| crystal | system | functional | remark | result |
|---|---|---|---|---|
| Et2S adsorbed on α-cristobalite SiO2(101) with 4.9 single silanols per nm² | coverage 0.61 × 10¹⁴ cm⁻², molecular state | ωB97M-V//r2SCAN+rVV10 | the same calculation in r2SCAN+rVV10 missed its lab check | adsorption energy, negative when adsorption is favourable -0.72 eV |
| CHF3 adsorbate on Si(110) with a complete Si–H termination layer | coverage 0.80 × 10¹⁴ cm⁻², molecular state | r2SCAN+rVV10 | not checked against measurements | adsorption energy, negative when adsorption is favourable -0.16 eV |
| Ti(OiPr)4 adsorbed on bare W(110) | coverage 0.67 per nm², intact | rev-vdW-DF2 | the same calculation in r2SCAN+rVV10 missed its lab check | adsorption energy, negative when adsorption is favourable -3.37 eV |
| SiH2Cl2 adsorbed on fluorinated α-Al2O3(0001), with 15.3 bridging F per nm² | coverage 0.73 per nm², intact | rev-vdW-DF2//r2SCAN+rVV10 | not checked against measurements | adsorption energy, negative when adsorption is favourable -0.24 eV |
| HCOOH adsorbed on Ru(0001) already carrying 9.8 CO adsorbates per square nanometre | surface cell area 1.02 nm² | optB88-vdW//rev-vdW-DF2 | the same calculation in rev-vdW-DF2 missed its lab check on clean surfaces | surface binding energy of the adsorbate, E_b (negative if bound) -1.27 eV; change in adsorbate binding energy from the clean surface (positive = weakened, negative = strengthened) -0.41 eV |
| MoO2 on C-precovered Mo(110) (7.1 C/nm²) | surface cell area 1.12 nm² | optB88-vdW//rev-vdW-DF2 | the same calculation in rev-vdW-DF2 missed its lab check on clean surfaces; the surface itself rearranges; the layer rearranges into a higher form than its reference, and a lower one may exist; the layer has a lower arrangement that the search missed; the search may have missed a lower arrangement of the layer; may include a further rebuilding of the surface | surface binding energy of the adsorbate, E_b (negative if bound) -7.47 eV |
| ZrCp(NMe2)3 adsorbed on bare Rh(111) | coverage 1.01 × 10¹⁴ cm⁻², molecular state | rev-vdW-DF2 | the same calculation in r2SCAN+rVV10 missed its lab check | adsorption energy, negative when adsorption is favourable -3.06 eV |
| aniline adsorbed on β-Si3N4(0001) with 6.0 OH and 6.0 NH per nm² | coverage 0.67 × 10¹⁴ cm⁻², molecular state | r2SCAN+rVV10 | not checked against measurements; the surface is metastable, as it has a lower form | adsorption energy, negative when adsorption is favourable -0.78 eV |
| tBuOH adsorbed on bare monoclinic HfO2(-111) | coverage 0.76 × 10¹⁴ cm⁻², molecular state | HSE06-D3//r2SCAN+rVV10 | at best metastable, as a reacted form is lower in r2SCAN+rVV10 | adsorption energy, negative when adsorption is favourable -1.72 eV |
| TeEt2 adsorbed on bare Cu(111) | coverage 1.14 × 10¹⁴ cm⁻², molecular state | r2SCAN+rVV10 | this method missed its lab check | adsorption energy, negative when adsorption is favourable -1.56 eV |
| benzaldehyde adsorbed on hydroxylated anatase TiO2(001), with 4.7 terminal OH per nm² | coverage 0.78 × 10¹⁴ cm⁻², molecular state | ωB97M-V//r2SCAN+rVV10 | not checked against measurements; the real surface's reconstruction is left out | adsorption energy, negative when adsorption is favourable -0.94 eV |
| Cl adatom on Si-terminated NbSi2(10-12) | - | RPBE//rev-vdW-DF2 | the same calculation in rev-vdW-DF2 missed its lab check | surface binding energy of the adsorbate, E_b (negative if bound) -3.22 eV; ΔE_f [HCl(g)/H2(g) reference] -1.02 eV |
| SiH3 adsorbed on bare TiSi2(001), Strukturbericht type C54 | coverage 0.64 × 10¹⁴ cm⁻², molecular state | r2SCAN+rVV10 | not checked against measurements; the thin slab distorts; the surface is metastable, as it has a lower form | adsorption energy, negative when adsorption is favourable -2.95 eV |
| atomic F adsorbed on Si-terminated hexagonal MoSi2(10-11) | - | RPBE//rev-vdW-DF2 | the same calculation in rev-vdW-DF2 missed its lab check | surface binding energy of the adsorbate, E_b (negative if bound) -4.66 eV; ΔE_f [HF(g)/H2(g) reference] -0.98 eV |